First-principles data

rhombohedral Cd3Pb2STe4 in No. 160 by AM05 -> hole effective mass (harmonic mean over directions) 1.908 mₑ
tetragonal SnCdK2O4 in No. 82 by DFT-r2SCAN -> hole effective mass (harmonic mean over directions) 1.677 mₑ
orthorhombic Mg3Te2Se in No. 71 by PBEsol+D3(BJ) -> hole effective mass (harmonic mean over directions) 0.469 mₑ, shear modulus (VRH average) 40.21 GPa, Young's modulus E in the Hill approximation 98.33 GPa, Poisson's ratio (Hill) 0.223, polycrystalline longitudinal elastic wave velocity vl 4.781 km s⁻¹
Cs2ScAlTe4 in C2 by DFT-r2SCAN -> hole effective mass (harmonic mean over directions) 1.049 mₑ, max. Γ phonon freq. (computed cell) 338.9 1/cm, mixing enthalpy with respect to C2/c CsAlTe2 and C2/c CsScTe2 -18.47 meV/atom
hexagonal MgGeO2 in No. 186 by DFT (LDA) (remark: doubtful) -> hole effective mass (harmonic mean over directions) 1.254 mₑ
triclinic ordered Si0.5Ge1.5N2O in No. 1 by r2SCAN+D3(BJ)-ATM -> hole effective mass (harmonic mean over directions) 1.645 mₑ, max. Γ phonon freq. (computed cell) 964.1 1/cm, mixing enthalpy with respect to Cc Ge2N2O and Cc Si2N2O -4.273 meV/atom
triclinic GaBrI2 in No. 2 by DFT (LDA) -> hole effective mass (harmonic mean over directions) 0.859 mₑ
tetragonal ordered ZnSe0.75Te0.25 in No. 121 by r2SCAN+D4 -> hole effective mass (harmonic mean over directions) 0.267 mₑ
BaSrCrTaO6 in F-43m by DFT-r2SCAN (remark: not the ground state; doubtful) -> hole effective mass (harmonic mean over directions) 2.736 mₑ
tetragonal IrLiTl2Cl6 in No. 87 by SG4 -> hole effective mass (harmonic mean over directions) 1.724 mₑ
orthorhombic ordered Mg0.75Cd0.25O in No. 44 by rMS-RPBEl -> hole effective mass (harmonic mean over directions) 2.033 mₑ
monoclinic ordered Cd0.25Zn0.75S0.5Te0.5 in No. 6 by AM05+U -> hole effective mass (harmonic mean over directions) 0.262 mₑ
Li2AcBS4 in I-42m by DFT-PBEsol -> hole effective mass (harmonic mean over directions) 0.733 mₑ, shear modulus (VRH average) 35.01 GPa, Young's modulus E in the Hill approximation 89.57 GPa, C11 120.1 GPa, C12 43.41 GPa, C13 47.26 GPa
trigonal HfSrP2O8 in No. 147 by DFT-PBEsol -> hole effective mass (harmonic mean over directions) 2.083 mₑ, shear modulus (VRH average) 40.36 GPa, Young's modulus E in the Hill approximation 98.06 GPa, C11 117.6 GPa, C12 23.59 GPa
tetragonal Al2SSe2 in No. 109 by DFT-PBEsol -> hole effective mass (harmonic mean over directions) 0.483 mₑ, shear modulus (VRH average) 12.61 GPa, Young's modulus E in the Hill approximation 32.85 GPa, C11 74.12 GPa, C12 13.01 GPa, C13 9.42 GPa
hexagonal IrNaTe2 in No. 194 by DFT-r2SCAN -> hole effective mass (harmonic mean over directions) 0.574 mₑ
monoclinic Hg2At3Br in No. 8 by r2SCAN+D3(BJ) (remark: doubtful) -> hole effective mass (harmonic mean over directions) 1.244 mₑ
tetragonal Na4OBrI in No. 107 by DFT-PBEsol (remark: doubtful) -> hole effective mass (harmonic mean over directions) 2.006 mₑ
tetragonal GaHg2LiTe4 in No. 121 by DFT-r2SCAN -> hole effective mass (harmonic mean over directions) 0.193 mₑ
trigonal MgGeTeO6 in No. 149 by AK13 (remark: doubtful) -> hole effective mass (harmonic mean over directions) 3.572 mₑ
SrCaHgF6 in Imm2 by DFT-r2SCAN (remark: doubtful) -> hole effective mass (harmonic mean over directions) 3.555 mₑ
Ca2Mg2Se3S in Amm2 by DFT-r2SCAN -> hole effective mass (harmonic mean over directions) 0.459 mₑ, max. Γ phonon freq. (computed cell) 355.8 1/cm
KIrTe2 in P-3m1 by DFT-PBEsol (remark: doubtful) -> hole effective mass (harmonic mean over directions) 1.139 mₑ
Sc2GaAl3N6 in P3m1 by DFT-PBEsol -> hole effective mass (harmonic mean over directions) 0.677 mₑ, shear modulus (VRH average) 158.9 GPa, Young's modulus E in the Hill approximation 389.5 GPa, C11 487.2 GPa, C12 129.7 GPa